Simulation summary

MgIn2ZrN4 (I-42m) | HSE12 | second-order elastic constant C13: 122.6 GPa | second-order elastic constant C33: 184.4 GPa | second-order elastic constant C44: 79.84 GPa | Poisson's ratio (Hill): 0.329 | speed of sound (longitudinal, polycrystalline): 6.191 km/s | transverse wave speed c_T in a polycrystalline solid: 3.124 km/s
GdZn2Al2 (I4/mmm) | DFT (PBEsol) | second-order elastic constant C13: 65.50 GPa | second-order elastic constant C33: 135.9 GPa | second-order elastic constant C44: 68.16 GPa | maximum site-projected spin moment: 7.041 μ_B | Poisson's ratio (Hill): 0.238 | speed of sound (longitudinal, polycrystalline): 5.037 km/s
NaLiSn2Br6 (R3) | DFT (PBEsol) | second-order elastic constant C13: 14.11 GPa | second-order elastic constant C33: 23.97 GPa | second-order elastic constant C44: 7.42 GPa | Poisson's ratio (Hill): 0.370 | speed of sound (longitudinal, polycrystalline): 2.448 km/s | transverse wave speed c_T in a polycrystalline solid: 1.112 km/s
KGeP (P3m1) | DFT-LDA | second-order elastic constant C13: 22.54 GPa | second-order elastic constant C33: 64.18 GPa | second-order elastic constant C44: 22.88 GPa | Poisson's ratio (Hill): 0.247 | speed of sound (longitudinal, polycrystalline): 4.833 km/s | transverse wave speed c_T in a polycrystalline solid: 2.801 km/s
La2Cr2O3Te2 (I4/mmm) | DFT (PBEsol) (remark: not the ground state) | second-order elastic constant C13: 42.63 GPa | second-order elastic constant C33: 74.98 GPa | second-order elastic constant C44: 43.95 GPa | maximum site-projected spin moment: 2.478 μ_B | Poisson's ratio (Hill): 0.254 | speed of sound (longitudinal, polycrystalline): 3.866 km/s
Cd4ZnSe5 (I-4m2) | DFT (PBEsol) | second-order elastic constant C13: 47.69 GPa | second-order elastic constant C33: 69.07 GPa | second-order elastic constant C44: 24.28 GPa | Poisson's ratio (Hill): 0.356 | speed of sound (longitudinal, polycrystalline): 3.707 km/s | transverse wave speed c_T in a polycrystalline solid: 1.751 km/s
Ca2SrO3 (P-3m1) | DFT (PBEsol) | second-order elastic constant C13: 61.96 GPa | second-order elastic constant C33: 200.1 GPa | second-order elastic constant C44: 74.91 GPa | Poisson's ratio (Hill): 0.229 | speed of sound (longitudinal, polycrystalline): 7.032 km/s | transverse wave speed c_T in a polycrystalline solid: 4.171 km/s
BeZn2STe2 (P6_3mc) | PBEsol+D3(BJ) | second-order elastic constant C13: 36.94 GPa | second-order elastic constant C33: 141.4 GPa | second-order elastic constant C44: 23.12 GPa | Poisson's ratio (Hill): 0.299 | speed of sound (longitudinal, polycrystalline): 4.456 km/s | transverse wave speed c_T in a polycrystalline solid: 2.385 km/s
SrAgO2 (P4/mmm) | DFT (PBEsol) | second-order elastic constant C13: 29.55 GPa | second-order elastic constant C33: 137.4 GPa | second-order elastic constant C44: 27.51 GPa | Poisson's ratio (Hill): 0.290 | speed of sound (longitudinal, polycrystalline): 5.188 km/s | transverse wave speed c_T in a polycrystalline solid: 2.820 km/s
Ge2Sb2S2Te3 (R3m) | rev-vdW-DF2 | second-order elastic constant C13: 22.06 GPa | second-order elastic constant C33: 38.14 GPa | second-order elastic constant C44: 17.29 GPa | Poisson's ratio (Hill): 0.292
K4AgCl5 (R-3m) | DFT (PBEsol) | second-order elastic constant C13: 18.37 GPa | second-order elastic constant C33: 33.06 GPa | second-order elastic constant C44: 13.79 GPa | Poisson's ratio (Hill): 0.379 | speed of sound (longitudinal, polycrystalline): 3.475 km/s | transverse wave speed c_T in a polycrystalline solid: 1.533 km/s
Mg2ZnCdSe4 (I-4) | DFT (PBEsol) | second-order elastic constant C13: 45.64 GPa | second-order elastic constant C33: 66.21 GPa | second-order elastic constant C44: 25.06 GPa | Poisson's ratio (Hill): 0.350 | speed of sound (longitudinal, polycrystalline): 4.146 km/s | transverse wave speed c_T in a polycrystalline solid: 1.991 km/s
Li3NbO4 (I-42m) | HSE06 hybrid DFT | second-order elastic constant C13: 51.74 GPa | second-order elastic constant C33: 88.62 GPa | second-order elastic constant C44: 50.60 GPa | Poisson's ratio (Hill): 0.271 | speed of sound (longitudinal, polycrystalline): 5.836 km/s | transverse wave speed c_T in a polycrystalline solid: 3.271 km/s
MgBeSi2P4 (I-4) | DFT (PBEsol) | second-order elastic constant C13: 66.19 GPa | second-order elastic constant C33: 129.4 GPa | second-order elastic constant C44: 59.49 GPa | Poisson's ratio (Hill): 0.273 | speed of sound (longitudinal, polycrystalline): 7.858 km/s | transverse wave speed c_T in a polycrystalline solid: 4.391 km/s
NaBeP (P4/nmm) | DFT (PBEsol) | second-order elastic constant C13: 26.01 GPa | second-order elastic constant C33: 76.74 GPa | second-order elastic constant C44: 36.45 GPa | Poisson's ratio (Hill): 0.213 | speed of sound (longitudinal, polycrystalline): 6.850 km/s | transverse wave speed c_T in a polycrystalline solid: 4.136 km/s
GaBP2 (P-4m2) | optPBE-vdW | second-order elastic constant C13: 61.82 GPa | second-order elastic constant C33: 212.1 GPa | second-order elastic constant C44: 95.34 GPa | Poisson's ratio (Hill): 0.195 | empirical Vickers hardness estimate: 12.20 GPa | speed of sound (longitudinal, polycrystalline): 7.617 km/s